First-principles data

Formula	Symmetry	Theory	Bulk modulus K [GPa]
CuPtYGe2	I-4m2, tetragonal	r²SCAN	126
NiSbAs	Pmn21, orthorhombic	r²SCAN	109
LaPtAlSi2	I4mm	r²SCAN	115
AuPdBaGe2	P4/nmm, tetragonal	r²SCAN	81